1. AlB4P3As2 (space group R3m, #160): r2SCAN reciprocal of the direction-averaged inverse hole effective mass 0.367 m0